Computed values

## PbSnCSe in P3m1, no. 156
PET-OMAD-S (machine-learned potential) results
remark: doubtful: it includes the strain energy of another functional's geometry
E_f: 0.6 eV atom⁻¹

## NaLaCu10 in P6/mmm, no. 191, lattice fixed to that of NaLaPd10
optB88-vdW results
DOS within ~0.4 eV of E_F: 0.422 states/eV per atom

## SrBaTi2O6 in P4/mmm, no. 123
SevenNet-0 (machine-learned potential) results
volume: 13 Å³/atom

## Mg3SeTe2 in Imm2, no. 44, +3% uniaxial deformation along [100]
LDA results
volume: 31 Å³/atom

## Y2Ni12As7 in P-6, no. 174, +2% isotropic strain within the (0001) plane
PET-OMat-S (machine-learned potential) results
ΔE vs. the undeformed cell: 7.128 meV per atom
average in-plane stress (tensile positive): 3.962 GPa

## Ti6Co3Al7 in Pmm2, no. 25, under +3.6% shear between [100] and [010]
PET-OMat-S (machine-learned potential) results
ΔE vs. the undeformed cell: 6.059 meV per atom
shear stress σ_s: 3.662 GPa

## AlVC2 in R3m, no. 160
AM05 results
electron effective mass m*: 0.68 m_0

## ordered Sn0.5Ge0.5C7 in P-4m2, no. 115, +1% biaxial strain in (001), no Poisson relaxation
r2SCAN results
ΔE vs. the undeformed cell: 3.395 meV per atom
average in-plane stress (tensile positive): 7.204 GPa

## CuCo4AlSe8 in F-43m, no. 216
MS2 results
remark: doubtful: it includes the strain energy of another functional's geometry
E_f: -0.6 eV atom⁻¹

## NbRu3O8 in Cmmm, no. 65, +1% isotropic strain within the (100) plane
PBE results
a: 6.650 angstrom
unit-cell edge length b: 6.853 angstrom
unit-cell parameter c: 5.880 angstrom
theoretical density: 6.496 g cm⁻³
mean nearest-neighbour distance: 1.974 angstrom
shortest center-to-vertex distance in the O coordination polyhedron: 1.894 angstrom

## Cd5Sn in R32, no. 155, +2% isotropic strain within the (0001) plane
PBEsol results
a: 5.399 angstrom
unit-cell parameter c: 15.90 angstrom
theoretical density: 8.448 g cm⁻³
mean nearest-neighbour distance: 3.088 angstrom
shortest center-to-vertex distance in the Sn coordination polyhedron: 3.117 angstrom
d_max from Sn to its first coordination shell: 3.213 angstrom

## Rb2LiSbI6 in Fm-3m, no. 225
PET-OMat-S (machine-learned potential) results
volume: 44 Å³/atom